With GGA-PBEsol, we obtain for ScTaO4 (space group Cmmm) a compression modulus of 203 GPa. With HSE06, we obtain for YSc<sub>2</sub>N<sub>3</sub> (space group P-3m1) (remark: doubtful: the step to a band edge, which was taken from another method's bands, may not hold here) a calculated energy band gap of 0.9 eV. Calculations on MgLiSn (space group F-43m) with GGA-PBE yield a θ<sub>D</sub>^el of 222.8 K. With GGA-PBE, we obtain for Cd<sub>2</sub>SSe (space group P3m1) (remark: without LO-TO splitting) a top zone-centre optical mode of 248 cm^-1. Calculations on Ni<sub>6</sub>MnSe<sub>8</sub> (space group Fm-3m) with GGA-PBE yield a volume of 17 Å^3/atom. With GGA-PBEsol, we obtain for Cs<sub>2</sub>AgInF<sub>6</sub> (space group Fm-3m) (with the lattice vectors of Cs<sub>2</sub>NaInF<sub>6</sub>) a compression modulus of 61 GPa. With GGA-PBEsol, we obtain for Al₂GaInOS₅ (space group #1) (+3% (001) biaxial strain, out-of-plane dimension fixed) an E<sub>strain</sub> of 16.19 meV per atom and a mean in-plane stress (negative in compression) of 4.305 GPa. With GGA-PBE, we obtain for CdHgW<sub>2</sub>O<sub>8</sub> (space group P2) a calculated E<sub>g</sub> (direct) of 2.538 eV.